First-principles data

r2SCAN on r2SCAN+rVV10 geometries predicts that a surface Mo atom (bonded to O and 10 Mo, and to C of the adsorbate; 1.0 Å below the adsorbate-free surface's top heavy atom) beside reacted InMe3 (split into CH3In (on Mo) and 2 × CH3 (on Mo)) on half-monolayer (2×1) phase of O in triply coordinated sites on Mo(110) (coverage 0.89 × 10¹⁴ cm⁻²) (remark: other products may be lower) has a Mo Bader charge (ground state) of 0.60 e and a Bader atomic charge q(Mo) in the core-hole final state, hole charge counted of 0.14 e.